Simulation summary

Compound, Symmetry, System, Method, Remark, Result
periclase (MgO), -, "N–vacancy complex (NO–VO), charge +1, atom: Mg with 4 O at 1.98 to 2.13 Å and 1 N at 2.03 Å, 2.0 Å from the defect", PBEsol ΔSCF on r2SCAN geometries, "such values missed their lab check, which had only other elements; the frozen core may make Mg's shifts 10 to 20% too large", "E_B(Mg 2p) − E_B(Mg 2p, perfect crystal) -0.01 eV"
AlH(CH3)2* + ScBr3* → AlH(CH3)2Br* + ScBr2* on Al3Sc(111) (Al/Sc termination), -, -, r2SCAN+rVV10//rev-vdW-DF2, this method puts whole depositions too far uphill, ΔE_rxn (species adsorbed separately) 0.92 eV
reaction Ti(CH3CH(CH3)O)* → Ti(CH3C(CH3)O)* + H* on Si-terminated C49-TiSi2(021) (axes a < c < b), -, -, harmonic transition-state theory on r2SCAN+rVV10//rev-vdW-DF2, "the same calculation in rev-vdW-DF2 missed its lab check on barriers; the barrier may be too low, as DFT didn't follow the whole path", "log10 of the forward rate coefficient in s⁻¹ at 200 °C 4.1; log10 of the forward rate coefficient in s⁻¹ at 300 °C 5.6; log10 of the forward rate coefficient in s⁻¹ at 400 °C 6.7; log₁₀(k_−1/s⁻¹), reverse step, per site with θ = 1 for each reacting adsorbate, T = 300 °C 7.3"
polar o-phase (Pca21) Hf0.5Zr0.5O2 (011) film with 8 layers of metal ions and vacuum on both sides, -, "polar axis c, Hf and Zr in alternate planes, at -3% biaxial strain, with 1 × (OH⁻ added on the positive face and H⁺ added on the negative face) per 35 Å² cell", HSE06 on r2SCAN+rVV10 geometries, this method missed its lab check; sensitive to the arrangement of H; the k-mesh can miss a band edge, "IP (bulk VBM, P⁺ surface) 7.97 eV; IP (bulk VBM, P⁻ surface) 6.88 eV"
Rh, Fm-3m, "cleavage on the (100) plane, cut between atomic planes 1.90 Å apart", r2SCAN+rVV10 on r2SCAN geometries, not checked against measurements, "Griffith work of fracture after relaxation in a 1×1 in-plane cell (both fracture surfaces together) 6.10 J/m²; unrelaxed cleavage energy (total for both faces) 6.25 J/m²; ideal cleavage strength (rigid separation, estimated at the opening where the r2SCAN stress peaks) 39.0 GPa"
Rb2Zn5Sb4, Cmcm, "r2SCAN structure, axes b < a < c", r2SCAN with spin–orbit coupling, "without dispersion, so weakly bound layers or chains may lie too far apart; its Fermi surface is small, so slight doping could change this greatly; it has a gap, or nearly one, in some functional, so may be no metal", "product of bulk resistivity and electron mean free path for current along a, with constant mean free path 304 ×10⁻¹⁶ Ω m²; product of bulk resistivity and electron mean free path for current along b, with constant mean free path 419 ×10⁻¹⁶ Ω m²; ρλ along the c axis at constant λ 391 ×10⁻¹⁶ Ω m²; resistivity times electron mean free path (same λ for all states, from the directional mean of the conductivity) 364 ×10⁻¹⁶ Ω m²"
amorphous Al2O3 with 7.2 OH/nm², -, "MoCl5 adsorbed on a full inhibitor layer of 1-octanethiol (bound by OctSH + OH* → C8H17S* + H2O; 4.5 per nm²), 1.11 nm² cell, gas at 10 Pa", transition-state theory on HSE06-D3(BJ)//r2SCAN+rVV10, not checked against measurements; its electronic state is in doubt; one patch of a glass that a learned potential made; the slab has a lower form; with estimated vibrations, "log10 of the fractional coverage of physisorbed or chemisorbed intact molecules in equilibrium with the gas at 400 °C, not counting reactions -9.5"
amorphous In2O3, -, "O atom (bonded to 4 In at 2.11 to 2.21 Å) (the lower in coupling of 2 such), defect-free, quenched sample 2", r2SCAN with semicore states, "such values missed their lab check; a learned potential made the glass; the sign means little, as η is near 1", electric quadrupole coupling constant C_Q of the O-17 nucleus 1.28 MHz
gas-phase reaction SiCl(CH3)3 + Si(OH)(OSiH3)3 → Si(OH)(CH3)3 + SiCl(OSiH3)3, -, second reactant: a molecular model of a lone silanol; surface modeled: silica, PBE0-D3(BJ)//ωB97X-D3(BJ), not checked against measurements, heat of reaction ΔH at 298 K 24.0 kJ/mol
an isolated pair of neutral P and Cu atoms, -, "lowest electronic state found, classical scattering by the repulsive part of the potential, Cu striking P at rest, by laboratory energy", scalar-relativistic r2SCAN, not checked against measurements, nuclear stopping cross-section S_n(E) at E = 305 eV 388 eV Å²; nuclear stopping cross-section S_n(E) at E = 915 eV 710 eV Å²; nuclear stopping cross-section S_n(E) at E = 3052 eV 1220 eV Å²; nuclear stopping cross-section S_n(E) at E = 9155 eV 1720 eV Å²
amorphous In-Ga-Zn oxide (In:Ga:Zn = 3:1:2), -, "Zn atom (bonded to 4 O at 1.93 to 2.06 Å), defect-free, quenched sample 3", HSE06 on r2SCAN geometries, such values missed their lab check; a learned potential made the glass, ⁶⁷Zn C_Q 29.2 MHz
one Pb atom on free-standing pristine monolayer 1T-PtSe2, -, at the transition state for passing through, r2SCAN+rVV10, -, energy penalty for distorting the sheet 6.55 eV
low-density non-crystalline InGaZnO4 (mass density 5.24 g/cm³), -, "Ga atom (bonded to 4 O; 3.20 Å from the defect) at interstitial H (charge -1; as a hydroxyl; nearest metals Ga at 2.6 Å, In at 2.7 Å, In at 2.7 Å, In at 2.9 Å and Zn at 3.0 Å)", HSE06 on r2SCAN geometries, "such values missed their lab check; a learned potential made the glass; metals trap two of the electrons, and in HSE06 such forms are almost never as stable as charge +1; includes a lasting rearrangement of the glass", ⁷¹Ga quadrupolar coupling constant C_Q -15.1 MHz
V, "Im-3m, cubic", "N bound to a monovacancy, N next to 5 V", RPBE on rescaled r2SCAN geometries, "not checked against measurements; run without spin, though r2SCAN would give the crystal moments; a site further from the vacancy may bind it more", "E_b of interstitial N to the vacancy (no ZPE, E_b > 0 for attraction) -0.05 eV; vacancy trap binding energy for the nitrogen interstitial (attraction positive, r2SCAN ZPVE included) -0.04 eV"
"Si nitride Si-N bond cleavage by F⁻ (Si(NH2)F2-NHSiH3 cluster, water as solvent)", -, "3 further explicit waters, etchant at 1 mol/L, an alternative to the lowest path found, associative path", r2SCAN-D4/SMD//B3LYP-D4, this method missed its lab check; ωB97M-V's Si-N barriers are far below those from measured etch rates, ΔG‡ at 25 °C (maximum rise in G from the reactants or any prior minimum) 63.3 kJ/mol
bare ruthenium(0001), -, "H2O adsorbed on a full inhibitor layer of hexafluoroacetylacetone (enol) (bound by Hhfac → C5HO2F6* + ½ H2; 2.5 per nm²), 1.57 nm² cell", transition-state theory on optB88-vdW//r2SCAN+rVV10, r2SCAN+rVV10 missed its lab check on layers' densities and losses; includes a rearrangement of the surface, "k_B T² d ln k_des/dT for molecular desorption at 250 °C 0.68 eV; log10[k_des,mol (s⁻¹)] at 150 °C 9.0; log10[k_des,mol (s⁻¹)] at 250 °C 10.5; log10[k_des,mol (s⁻¹)] at 350 °C 11.5; log10[k_des,mol (s⁻¹)] at 450 °C 12.3"
the reaction BH2F* → BHF* + H* on Mo(110), -, -, rev-vdW-DF2, this method missed its lab check, transition-state energy relative to the adsorbed reactant 0.03 eV; E_TS relative to the gas-phase reactant -2.02 eV
the gas-phase dissociative electron attachment e⁻ + AlCl(NiPr2) → AlCl⁻ + NiPr2, -, -, r2SCAN-D4//ωB97X-D3(BJ), not checked against measurements, thermodynamic threshold (T = 0 K) 1.63 eV
organosilicate glass (SiCOH) with CH2 as a quarter of its bridges (modelled as Si32C16O48H32), -, "one NO molecule, at one cell's lowest site, centred 3.08 Å from the nearest atom of the undisturbed glass, closest contact N to O 2.88 Å", rev-vdW-DF2 on r2SCAN+rVV10 geometries, not checked against measurements; the glass is a bond-switching model; the search can miss sites where the gas takes an electron or reacts, "solution energy E_sol (gas-phase reference, negative = bound) -0.27 eV"
amorphous ternary oxide containing gallium and zinc in a mole ratio of 5 to 1, -, "O atom (bonded to 3 Ga; 2.79 Å from the defect) at an O vacancy holding one H (charge +1; as H on metal; the missing O was bonded to 3 Ga; nearest metals Ga at 1.7 Å, Ga at 1.8 Å, Ga at 2.2 Å, Ga at 3.5 Å and Ga at 3.5 Å)", LAK on r2SCAN geometries, such values missed their lab check; a learned potential made the glass, electric quadrupole coupling constant C_Q of the O-17 nucleus 4.49 MHz
otherwise H-covered 4H-SiC(11-20), -, "band of the C-Si stretch of SiH3 bonded to C (mixed with the motion of the slab's own bonds; one mode per cell) at the reacting site after the step SiH4(g) → SiH3* + H* (at two bonded surface atoms (bare Si and bare C)), 1.1 nm² cell", DFT-PBEsol, not checked against measurements; the product may have lower forms, surface-normal component of the infrared intensity per cell 5.0 km/mol
"breaking of the Si-N bond in a cluster model of SiCN, Si(CH2SiH3)(OH)2-NHSiH3, on reaction with HF in the aqueous phase", -, "3 further explicit waters, etchant at 1 mol/L, associative path", PBE0-D3(BJ)/SMD//B3LYP-D4, this method missed its lab check; ωB97M-V's Si-N barriers are far below those from measured etch rates, ΔG‡ at 25 °C (maximum rise in G from the reactants or any prior minimum) 55.2 kJ/mol; log10 of the Eyring rate constant per bond (s⁻¹) at 25 °C and 1 M etchant 3.1
clean GaN(10-10), -, "reaction GaCl(g) → GaCl* (adsorption of a growth species), 1.32 nm² cell", r2SCAN+rVV10, not checked against measurements, E_ads (negative for exothermic adsorption) -2.12 eV
MoSi2, "I4/mmm, tetragonal", "Ag diffusion by exchange with a vacancy, on Mo's site, paired with a vacancy of Mo, rich limits set by the pure elements or spontaneous vacancies, ignoring other compounds", RPBE on r2SCAN geometries, the same calculation in r2SCAN missed its lab check; may not be converged with the cell's size; an upper bound; diffusion in real samples may be far faster, Mo-rich activation energy for diffusion via equilibrium vacancies 9.24 eV; Si-rich activation energy for diffusion via equilibrium vacancies 7.86 eV